{"compound": "Cu3PS4", "space_group": "Pmn21", "method": "DFT-PBEsol", "lowest optical phonon at the zone centre (negative if imaginary) [cm⁻¹]": 65.74}
{"compound": "Al3Ga2InN6", "space_group": "#8", "method": "MACE-MPA-0 (machine-learned potential)", "volume [Å³ per atom]": 11.7}